Computed values

compound	symmetry	case	method	theoretical band gap Eg [eV]
rhombohedral Cr2HfN5Ti2	No. 160	biaxially strained by +2.4% in the (0001) plane	HSE06	0.00